DFT results

According to MACE-MPA-0 (machine-learned potential), the (0001) surface of SnO2 (P3121) (8.3 Å film) has a surface energy of 0.3 J/m².